Calculated properties

| Compound | Symmetry | measured | Method | Result |
|---|---|---|---|---|
| Cs2HgS | Fm-3m | - | PBE | theoretical density 5.25 g cm⁻³; energy relative to competing phases 82 meV/atom; cohesive energy per atom 1.87 eV/atom |
| K3Ag(CN)3 | P-1 | - | PBEsol | theoretical density 1.88 g cm⁻³ |
| Fe13Ge3 | Pm-3m | - | r²SCAN | theoretical density 8.14 g cm⁻³; cohesive energy per atom 4.55 eV/atom; Fermi-level density of states 0.65 per eV per atom |
| Na2MgF4 | Cmmm | - | r²SCAN | theoretical density 2.59 g cm⁻³; cohesive energy per atom 4.37 eV/atom |
| Ba2OClF | Cmme | - | r2SCAN+rVV10 | theoretical density 4.67 g cm⁻³; energy relative to competing phases 46 meV/atom; cohesive energy per atom 5.21 eV/atom |
| CsCaBi | P4/nmm | - | r²SCAN | theoretical density 4.63 g cm⁻³; energy relative to competing phases -117 meV/atom; cohesive energy per atom 2.61 eV/atom |
| Ti2Rh7Al4 | R-3m | - | r²SCAN | theoretical density 8.59 g cm⁻³; cohesive energy per atom 5.75 eV/atom; Fermi-level density of states 0.352 per eV per atom |
| Cs3BiF6 | Fm-3m | - | r²SCAN | theoretical density 4.66 g cm⁻³; energy relative to competing phases 50 meV/atom; cohesive energy per atom 3.75 eV/atom |
| BaHgPb | P63/mmc | - | r²SCAN | theoretical density 8.47 g cm⁻³; energy relative to competing phases 10 meV/atom; cohesive energy per atom 2.41 eV/atom; Fermi-level density of states 0.07 per eV per atom |
| MnCrBr6 | Fdd2 | - | r2SCAN+U | theoretical density 4.27 g cm⁻³; energy relative to competing phases 46 meV/atom |
| α-bismuth oxide | P2_1/c | density 9.371 g/cm³ (α (bismite), 298 K, X-ray density), cohesive energy 3.61 eV per atom (heats of formation) | PBE | theoretical density 9.28 g cm⁻³; energy relative to competing phases 72 meV/atom; cohesive energy per atom 4.01 eV/atom |
| Tl2SiCl6 | P-3m1 | - | r2SCAN+rVV10 | theoretical density 4.86 g cm⁻³; energy relative to competing phases 66 meV/atom; cohesive energy per atom 3.24 eV/atom |